DFT results

Q: What does r2SCAN+rVV10 give for C2H6ClCuN7 in P21/c?
A: The me* is 36.00 m_e.

Q: What does r2SCAN+rVV10 give for Au2SnTe3 in Imm2?
A: The bulk modulus is 55 GPa.

Task: estimate the r2SCAN+rVV10 result for CuAuIn2Se4 in I-42m.
Answer: average Bader charge of Cu 0.42 e, average Bader charge of Au 0.00 e, average Bader charge of In 1.11 e and average Bader charge of Se -0.66 e

Task: estimate the HSE06 result for C11H13BrN2O2 in P2_1.
Answer: calculated band gap Eg 4.18 eV

Q: What does r2SCAN+rVV10 give for Cs2 Gd1 Na1 Sb2 in Ibam?
A: The largest local spin moment inside an integration sphere is 7.11 μB.

Q: What does r2SCAN+rVV10 give for LaSe2I2 in P-1?
A: The energy above the convex hull is 77 meV atom⁻¹, the cohesive energy is 3.78 eV/atom, the mass density is 4.38 g/cc and the formation energy E_f calculated with spin–orbit coupling (SOC) is -1.269 eV/atom.

Task: estimate the r2SCAN result for Al4 Ca1 Ni2 Y1 in Amm2.
Answer: bulk modulus 81 GPa

Task: estimate the HSE06 result for Br6 Mn1 Sn2 in C2/m.
Answer: calculated band gap Eg 3.26 eV

Task: estimate the r2SCAN result for C1 Ga2 Hf4 N1 in P-3m1.
Answer: σ_abs/V for a small spherical nanoparticle in water at λ = 400–700 nm 14 μm²/μm³ and σ_abs/V for a small spherical nanoparticle in water at λ = 700–1350 nm 5.4 μm²/μm³

Q: What does r2SCAN+rVV10 give for As3 Cs3 Sc2 in P2_1/m?
A: The calculated minimum direct energy gap is 0.72 eV.

Task: estimate the r2SCAN result for MgAgAu2Zn2 in P-3m1.
Answer: electric field gradient Vzz at Zn 3.20 ×10²¹ V/m², asymmetry parameter of the electric field gradient at Zn 0.00, absolute value of the nuclear quadrupole coupling constant of zinc 9.45 MHz and maximum zinc nuclear quadrupole resonance (NQR) frequency 2.83 MHz

Q: What does r2SCAN+U give for As1 C1 Co1 Na2 O7 in P2_1/m?
A: The absolute value of the nuclear quadrupole coupling constant of arsenic is 12.3 MHz and the maximum arsenic nuclear quadrupole resonance (NQR) frequency is 6.89 MHz.